{"formula": "a Si dangling bond (backed by two Si and one O) near the interface of SiO2 on Si(001)", "case": "1.2 Å into the Si from interface 1, total charge 0, reaction: Si-F + H2O → Si-OH + HF", "xc": "HSE06", "remark": "one path at one site in one model; an end point may not be fully relaxed; not checked against measurements", "energy of the initial state relative to the neutral passivated site alone and H2O in the gas [eV]": -0.33, "energy of the transition state relative to the neutral passivated site alone and H2O in the gas [eV]": 1.29, "energy of the final state relative to the neutral passivated site alone and H2O in the gas [eV]": 0.16}
{"formula": "a Si dangling bond (backed by three O) near the interface of SiO2 on Si0.75Ge0.25(110) strained to Si", "case": "4.3 Å into the amorphous SiO2 from interface 2, total charge 0, reaction: Si-Cl + H2O → Si-OH + HCl", "xc": "HSE06", "remark": "one path at one site in one model; an end point may not be fully relaxed; the path dips below its start; not checked against measurements", "energy of the initial state relative to the neutral passivated site alone and H2O in the gas [eV]": 0.06}